Calculated properties

Task: estimate the RPBE//rev-vdW-DF2 result for CHOH adsorbed on the Mo(110) surface precovered with 10.7 × 10^14 F atoms/cm² (1.12 nm² cell) (remark: the same calculation in rev-vdW-DF2 missed its lab check on clean surfaces; the layer rearranges into a higher form than its reference, and a lower one may exist; the layer has a lower arrangement that the search missed).
Answer: energy of formation from CH4(g), H2O(g) and H2(g) 1.89 eV